Task: estimate the r²SCAN+rVV10 result for triclinic Ag2AsPS4 [P1, No. 1].
Answer: elastic stiffness constant C44 18.1 GPa, elastic stiffness constant C55 21.3 GPa, elastic stiffness constant C66 10.1 GPa, elastic stiffness constant C14 2.4 GPa, elastic stiffness constant C15 2.2 GPa and elastic stiffness constant C16 -4.9 GPa

Task: estimate the r²SCAN+rVV10 result for orthorhombic Ba2SnGeSe5 [Cmc21, No. 36].
Answer: elastic stiffness constant C11 77.8 GPa, elastic stiffness constant C12 31.0 GPa, elastic stiffness constant C13 36.9 GPa, elastic stiffness constant C22 46.0 GPa, elastic stiffness constant C23 25.1 GPa and elastic stiffness constant C33 42.9 GPa